Computed values

RbAlP in C2/m (-0.8% uniaxial strain along [010]) was studied in PET-OMAD-S (machine-learned potential), where its elastic strain energy equals 0.318 meV per atom and its applied uniaxial stress (σ > 0 for tension) equals -0.487 GPa.
Within PET-OMAD-S (machine-learned potential), orthorhombic perovskite lanthanum indium oxide (-1.2% equibiaxial strain in (001)) is found to have an elastic strain energy of 2.708 meV per atom and a ⟨σ_∥⟩ (tension positive) of -2.620 GPa.
Within PET-OMat-S+D3(BJ) (machine-learned potential), Na3TaF8 (sodium octafluorotantalate) in C2/c (-1% equibiaxial strain in (100)) is found to have an elastic strain energy of 0.582 meV per atom and a ⟨σ_∥⟩ (tension positive) of -0.772 GPa.
K2ZrTiO6 in Cm (+0.8% [100] uniaxial strain) was studied in PET-OMAD-S (machine-learned potential), where its elastic strain energy equals 0.253 meV per atom and its applied uniaxial stress (σ > 0 for tension) equals 0.772 GPa.
Within rev-vdW-DF2, Mo3WO12 in Cm (+3% equibiaxial strain in (001)) is found to have an elastic strain energy of 15.88 meV per atom and a ⟨σ_∥⟩ (tension positive) of 6.352 GPa.
Within DFT (PBEsol), ZnSnSb2 (zinc tin antimonide) in I-42d (+3% uniaxial deformation along [100], cell otherwise fixed) is found to have an elastic strain energy of 5.618 meV per atom and an applied uniaxial stress (σ > 0 for tension) of 1.982 GPa.
Within GFN1-xTB (tight binding), Ti2V2C3 in R3m (+2% equibiaxial strain in (0001)) is found to have an elastic strain energy of 8.877 meV per atom and a ⟨σ_∥⟩ (tension positive) of 5.389 GPa.
A two-dimensional (2D) nanosheet of ZrSnS2Se2 (biaxial strain ε_∥ = +1%) was studied in DFT (r2SCAN), where its elastic strain energy equals 1.884 meV per atom and its average in-plane stress (tensile positive) equals 0.782 N/m.
Within MACE-MPA-0 (machine-learned potential), PdPtCu2O4 in P2/m (-1% [001] uniaxial strain) is found to have an elastic strain energy of 0.518 meV per atom and an applied uniaxial stress (σ > 0 for tension) of -1.455 GPa.
K2PdHg2Cl8 in C2/m (+1.5% equibiaxial strain in (100)) was studied in CHGNet 0.3.0+D3(BJ) (machine-learned potential) (remark: doubtful: it relaxed to a cell whose proportions differ from the given one's by over 8%), where its elastic strain energy equals 0.732 meV per atom and its ⟨σ_∥⟩ (tension positive) equals 0.241 GPa.
UPdSb2 in P4/nmm (+3% biaxial strain parallel to (001), zero out-of-plane strain) was studied in SevenNet-l3i5 (machine-learned potential), where its elastic strain energy equals 23.04 meV per atom and its ⟨σ_∥⟩ (tension positive) equals 5.020 GPa.
Within DFT (r2SCAN), LiCa2AgCl6 in R3 (+2% equibiaxial strain in (0001)) is found to have an elastic strain energy of 2.488 meV per atom and a ⟨σ_∥⟩ (tension positive) of 0.870 GPa.
AgScInAl in Pmmm (+0.75% [010] uniaxial strain) was studied in MACE-MPA-0 (machine-learned potential), where its elastic strain energy equals 0.236 meV per atom and its applied uniaxial stress (σ > 0 for tension) equals 0.514 GPa.
C10HgMn2O10 in P-1 (+4.5% equibiaxial strain in (010)) was studied in r2SCAN+rVV10, where its elastic strain energy equals 3.357 meV per atom and its ⟨σ_∥⟩ (tension positive) equals 0.690 GPa.
TiTaPt2AlCu3 in Pmm2 (-3% biaxial strain in the (001) plane, other dimensions held) was studied in MACE-MPA-0 (machine-learned potential), where its elastic strain energy equals 34.62 meV per atom and its ⟨σ_∥⟩ (tension positive) equals -13.80 GPa.
Cd3Zn3S2Se4 in Pm (-0.8% equibiaxial strain in (001)) was studied in Stillinger-Weber (force field), where its elastic strain energy equals 1.315 meV per atom and its ⟨σ_∥⟩ (tension positive) equals -1.090 GPa.